First-principles data

Compound & Symmetry & Functional & Result \\
\hline
monoclinic Pd$_2$O$_2$F$_3$ & #15 & DFT (r2SCAN) & principal EFG component V$_{zz}$ at the O site -19.4 ×10²¹ V/m²; EFG asymmetry parameter η at the O site 0.18; O NQCC (absolute value) 12.0 MHz; highest O NQR frequency 3.57 MHz \\
tetragonal VNi$_3$Ga$_2$ & #123 & DFT (r2SCAN) & average interband dielectric loss factor ε″ over the 800–2500 nm band 38 \\
orthorhombic HfNiCu & #63 & DFT (r2SCAN) & orbital-resolved DOS at E$_F$ for Hf 5d (eV⁻¹ per Hf atom) 0.61; orbital-resolved DOS at E$_F$ for Ni 3d (eV⁻¹ per Ni atom) 0.28; orbital-resolved DOS at E$_F$ for Cu 3d (eV⁻¹ per Cu atom) 0.12 \\
orthorhombic KCeF$_4$ & #62 & r2SCAN+U & volume per atom 15.5 Å3/atom \\
tetragonal Li$_2$MgZrO$_4$ & #119 & DFT (r2SCAN) & E$_g$ (r2SCAN, no SOC) 3.68 eV \\
rhombohedral Ca$_5$Mg$_2$ & #166 & DFT (r2SCAN) & volume per atom 36.1 Å3/atom \\
orthorhombic HoPtSi & #62 & DFT (r2SCAN) & Ho 5d orbital occupancy per atom 2.2; Ho 5d-band center vs. E$_F$ (occupied states) -3.07 eV; Pt 5d orbital occupancy per atom 8.9; Pt 5d-band center vs. E$_F$ (occupied states) -4.07 eV; Si 3p orbital occupancy per atom 3.0; Si 3p-band center vs. E$_F$ (occupied states) -3.43 eV \\
SrPt2GaGe & P4/nmm & DFT (r2SCAN) & unscreened intraband plasma energy 4.90 eV; minimum unscreened ħω_p over polarizations 3.87 eV; lowest plasmon energy ħω_pl 14.12 eV; negative of the ratio of the real to the imaginary part of the permittivity at 633 nm 0.90; solar absorptance of an opaque sample 35 %; luminous transmittance of a 10 nm thick film 41 % \\